Computed values

With r²SCAN, we obtain for ScIn7O12 (space group #148) a magnetic moment of 0.00 μB per atom.
With r2SCAN+rVV10, we obtain for GaCl3 (space group #148) a bulk modulus B of 22 GPa.
With r2SCAN+rVV10, we obtain for the (010) Pd3Pb3Bi4 surface (space group #63) a surface formation energy of 0.69 J m-2.
With r²SCAN, we obtain for W2Se3S (space group #62) a magnetic moment of 0.00 μB per atom.